r2SCAN predicts that Mn4Al11 (P-1) has a magnetisation of 0.12 T and a spin polarisation at Fermi level of 10 %. r2SCAN predicts that ZnInAlO4 (Cmcm, orthorhombic) has a highest mode slope of 5.4 cm-1/GPa, a highest mode Gruneisen parameter of 1.18, a least Gruneisen parameter of modes from 50 cm-1 of -3.0 and a bulk modulus of 172 GPa. HSE06+SOC gives TiSb2 (I4/mcm, tetragonal) a undoped conductivity over relaxation time (300 K) of 69 ×10¹⁸ per Ω m s, a undoped conductivity over relaxation time (600 K) of 70 ×10¹⁸ per Ω m s and a undoped conductivity over relaxation time (900 K) of 76 ×10¹⁸ per Ω m s. r²SCAN+U and HSE06 predicts that MnAsO4·H2O (C2/c, monoclinic) has a static permittivity of 7.4. r²SCAN+U gives La4Ti9Si4O30 (C2/m) an energy of formation of -3.42 eV per atom. PBEsol+SOC predicts that IrIn2 (Fddd, orthorhombic) has a resistivity rise at 300 K of 0.34 % per K, a resistivity at 77 K of 11 μΩ cm, a resistivity of 8nm wire along best of three axes at 300 K of 53 μΩ cm, a current weighted mean free path at 300 K of 3.3 nm, a Drude lifetime at 300 K of 6.5 fs and an electronic thermal conductivity by Wiedemann Franz at 300 K of 14 W/(m K). r2SCAN predicts that Zr10Ge6C (P-31m) has a resistivity at 300 K of 74.0 μΩ cm. r²SCAN+rVV10 gives KPt2Se3 (R-3m, rhombohedral) (remark: without LO-TO splitting) a top optical phonon of 228 cm⁻¹. r2SCAN predicts that YbMgNiH4 (P213, cubic) has an electronic permittivity of 11.0, an ionic permittivity of 30.9, a refractive index of 3.32, a birefringence of 0.000, a reflectance below the gap of 0.288 and an electronic polarisability of 13.2 Å³ per formula unit. r2SCAN predicts that U2OsAl3 (P63/mmc, hexagonal) has a rms displacement at 298 K (U, c) of 0.065 Å, a rms displacement at 298 K (U, perpendicular to c) of 0.076 Å, a rms displacement at 298 K (Os, c) of 0.055 Å, a rms displacement at 298 K (Os, perpendicular to c) of 0.074 Å, a rms displacement at 298 K (Al, c) of 0.073 Å and a rms displacement at 298 K (Al, perpendicular to c) of 0.075 Å. r2SCAN predicts that IrAsS (Pca21, orthorhombic) has a nearest neighbours (As–S) of 2.31 Å and a nearest neighbours (Ir–S) of 2.41 Å. r2SCAN gives DyAl3 (R-3m, rhombohedral) a mean on site force constant (Dy) of 161 N/m and a mean on site force constant (Al) of 98 N/m.